Calculated properties

compound; expt.; method; elastic constant C44 [GPa]; Poisson's ratio (Hill average); longitudinal speed of sound in a polycrystal [km/s]; transverse speed of sound in a polycrystal [km/s]; elastic Debye temperature [K]
TiN (titanium nitride); C44 = 163 GPa (cubic), Poisson's ratio = 0.25, longitudinal speed of sound = 9.4 km/s (Brillouin scattering), transverse speed of sound = 5.72 km/s (Brillouin scattering), Debye temperature = 636 K (rock-salt (B1)); DFT-PBEsol; 171.0; 0.227; 10.15; 6.033; 945.6